First-principles data

SrTa2V2O11 (space group No. 8), Re-for-Ta substitution (site 2 of 2), 1-in-4 replacement
functional: r2SCAN+rVV10
substitution energy: 5.73 eV

ordered Hf4.5Ti0.5N2 (space group No. 1), well-separated dopants
functional: r2SCAN-L
remark: doubtful: it includes the strain energy of another functional's geometry
interaction energy of the pair (negative for attraction): -0.023 eV

aluminum nitride (AlN), vanadium-for-Al substitution, 1-in-36 replacement
functional: r2SCAN
net spin moment of the cell: 2 μB
largest spin moment on one atom: 1.574 μB

MgHg4SeTe4 (space group Imm2), (100) surface, 9.1 Å film
functional: HSE06
calculated smallest direct gap: 1.485 eV